First-principles data

in-plane diffusion of the B interstitial within the (101) twin boundary in C54 TiSi<sub>2</sub>, lattice parameters labelled so that a < b < c by RPBE (remark: not checked against measurements) -> defect segregation energy with respect to bulk TiSi<sub>2</sub> (negative = bound) 0.18 eV